Computed values

Crystal; Symmetry; Theory; Result
monoclinic Sc6SbAs3S2; #12; r2SCAN; "mean Sc Bader volume 11.2 Å³; mean Sb Bader volume 34.3 Å³; mean As Bader volume 29.8 Å³; mean S Bader volume 27.2 Å³"
tetragonal Ba2Ag3InAl4; #115; r2SCAN; "mean Ba Bader volume 26.9 Å³; mean Ag Bader volume 29.5 Å³; mean In Bader volume 28.9 Å³; mean Al Bader volume 17.9 Å³"
orthorhombic YMg2Pd; #63; r2SCAN; "mean Y Bader volume 19.5 Å³; mean Mg Bader volume 11.5 Å³; mean Pd Bader volume 43.7 Å³"
monoclinic CH5N7O3; #15; r2SCAN+rVV10; "mean C Bader volume 4.5 Å³; mean H Bader volume 2.7 Å³; mean O Bader volume 15.5 Å³; mean N Bader volume 11.7 Å³"
cubic Ac4AlTe3; #221; r2SCAN+rVV10; "mean Al Bader volume 44.1 Å³; mean Ac Bader volume 29.9 Å³; mean Te Bader volume 45.0 Å³"
GeSeS; Pmm2; r2SCAN+rVV10; "mean Ge Bader volume 14.2 Å³; mean Se Bader volume 30.3 Å³; mean S Bader volume 28.4 Å³"
Y2HfCo9; R-3m; r2SCAN; "mean Y Bader volume 14.1 Å³; mean Hf Bader volume 14.7 Å³; mean Co Bader volume 14.0 Å³"
orthorhombic HfNb5; #65; r2SCAN; "mean Hf Bader volume 16.7 Å³; mean Nb Bader volume 19.0 Å³"
monoclinic Ba(BrO3)2·H2O; #15; r2SCAN; "mean Ba Bader volume 23.6 Å³; mean H Bader volume 1.9 Å³; mean Br Bader volume 15.0 Å³; mean O Bader volume 16.2 Å³"
Ra4AcIr3O12; C2/m; r2SCAN; "mean Ra Bader volume 26.9 Å³; mean Ac Bader volume 20.3 Å³; mean Ir Bader volume 11.5 Å³; mean O Bader volume 13.5 Å³"
trigonal Cs3Li2ScBr8; #164; r2SCAN+rVV10; "mean Cs Bader volume 40.0 Å³; mean Li Bader volume 3.8 Å³; mean Sc Bader volume 10.3 Å³; mean Br Bader volume 43.6 Å³"
RbSm3F10; Fm-3m; r2SCAN; "mean Rb Bader volume 24.5 Å³; mean Sm Bader volume 14.4 Å³; mean F Bader volume 14.0 Å³"
rhombohedral ZrTi2Zn9; #166; r2SCAN; "mean Zr Bader volume 16.7 Å³; mean Ti Bader volume 12.8 Å³; mean Zn Bader volume 15.3 Å³"
monoclinic Rb2CuMnI6; #8; r2SCAN+U+rVV10; "mean Rb Bader volume 30.9 Å³; mean Cu Bader volume 15.6 Å³; mean Mn Bader volume 13.5 Å³; mean I Bader volume 47.6 Å³"
rhombohedral Li2TcBr6; #148; r2SCAN+rVV10; "mean Li Bader volume 3.7 Å³; mean Tc Bader volume 13.8 Å³; mean Br Bader volume 34.2 Å³"
triclinic CoFeTi4S8; #2; r2SCAN; "mean Co Bader volume 10.5 Å³; mean Fe Bader volume 10.3 Å³; mean Ti Bader volume 9.1 Å³; mean S Bader volume 22.0 Å³"
YAg2Al2; I4/mmm; r2SCAN; "mean Y Bader volume 17.4 Å³; mean Ag Bader volume 25.5 Å³; mean Al Bader volume 15.6 Å³"
triclinic HgPu2F7; #2; r2SCAN+U; "mean Hg Bader volume 44.1 Å³; mean Pu Bader volume 17.4 Å³; mean F Bader volume 16.1 Å³"
Pa2Se4Cl; Ima2; r2SCAN+rVV10; "mean Pa Bader volume 20.2 Å³; mean Se Bader volume 31.6 Å³; mean Cl Bader volume 28.0 Å³"
L12 TaIr3; -; r2SCAN; "mean Ta Bader volume 11.1 Å³; mean Ir Bader volume 16.0 Å³"
monoclinic Ba2Bi2Si4O13; #15; r2SCAN; "mean Ba Bader volume 24.6 Å³; mean Bi Bader volume 18.4 Å³; mean Si Bader volume 2.8 Å³; mean O Bader volume 15.8 Å³"
orthorhombic YCoGa; #62; r2SCAN; "mean Y Bader volume 15.9 Å³; mean Co Bader volume 18.1 Å³; mean Ga Bader volume 20.6 Å³"
rhombohedral Sc4Pd2ZnGa; #166; r2SCAN; "mean Sc Bader volume 11.5 Å³; mean Pd Bader volume 27.1 Å³; mean Zn Bader volume 22.0 Å³; mean Ga Bader volume 24.3 Å³"
Na3Sr(O2)4; Fmmm; r2SCAN; "mean Na Bader volume 8.2 Å³; mean Sr Bader volume 16.6 Å³; mean O Bader volume 14.9 Å³"
triclinic Cd2Co3O8; #2; r2SCAN+U; "mean Cd Bader volume 14.8 Å³; mean Co Bader volume 6.7 Å³; mean O Bader volume 11.4 Å³"
hexagonal Hf3PtAl3Ge2; #189; r2SCAN; "mean Hf Bader volume 15.2 Å³; mean Pt Bader volume 31.7 Å³; mean Al Bader volume 8.4 Å³; mean Ge Bader volume 26.1 Å³"
orthorhombic Ba2Ni2Ag; #71; r2SCAN; "mean Ba Bader volume 27.5 Å³; mean Ni Bader volume 21.7 Å³; mean Ag Bader volume 25.7 Å³"
Cd3In; Pm-3m; r2SCAN; "mean Cd Bader volume 22.3 Å³; mean In Bader volume 24.1 Å³"
Y2Ag3BiS6; C2/m; r2SCAN; "mean Ag Bader volume 19.0 Å³; mean Y Bader volume 14.4 Å³; mean Bi Bader volume 21.2 Å³; mean S Bader volume 25.6 Å³"
orthorhombic CaAg2F4; #65; r2SCAN; "mean Ag Bader volume 20.3 Å³; mean Ca Bader volume 11.6 Å³; mean F Bader volume 15.1 Å³"
rhombohedral VHTe2; #160; r2SCAN+rVV10; "mean V Bader volume 9.8 Å³; mean H Bader volume 4.9 Å³; mean Te Bader volume 30.2 Å³"
orthorhombic Y3O2F5; #62; r2SCAN; "mean Y Bader volume 12.0 Å³; mean O Bader volume 13.5 Å³; mean F Bader volume 13.3 Å³"